A Ga atom (bonded to 4 O at 1.80 to 1.88 Å) in amorphous InGaZnO_x (In/Ga/Zn molar ratio 1/4/1) (defect-free, quenched sample 5) was studied in r2SCAN with semicore states (remark: such values missed their lab check; a learned potential made the glass), where its quadrupole coupling C_Q of ⁷¹Ga equals -18.4 MHz.

Within r2SCAN with semicore states, a Ga atom (bonded to 5 O at 1.86 to 1.98 Å) (the lower in coupling of 2 such) in amorphous In-Ga oxide (In:Ga = 1:5) (defect-free, quenched sample 7) (remark: such values missed their lab check; a learned potential made the glass) is found to have a quadrupole coupling C_Q of ⁷¹Ga of -17.1 MHz.